Simulation summary

* monoclinic Ta₂NbRu₆Pt₃ in C2/m, at 6 GPa: PBEsol (remark: without LO-TO splitting) highest optical phonon frequency at Γ 248 cm^-1